Computed values

[PBE0-D3(BJ)//ωB97X-D3(BJ)] gaseous Zr(NMe2)2(OH)2, name: bis(dimethylamido)dihydroxozirconium (remark: not checked against measurements): vertical ionisation energy (VIE) = 7.51 eV, ionization energy (adiabatic) = 6.82 eV
[PBEsol] the bcc Mo(110) / about 7 Å of melt-quenched MoO2 / hcp Ru(0001) junction, the lowest in energy of 3 small samples, listed from the bottom up, matched at 14:15 surface cells, strained by up to 1.4%, each crystal's close-packed rows turned from the last one's by 11° (remark: the same calculation in r2SCAN missed its lab check; a learned potential made the glass; the film has reacted with the leads): rigid W_sep at the weakest rigid cut = 2.26 J m⁻², work of separation with relaxation, at the weakest rigid cut = 0.88 J m⁻², unrelaxed work of separation of the lower Mo/MoO2 interface = 8.19 J m⁻², rigid W_sep at the MoO2/upper Ru interface = 5.15 J m⁻²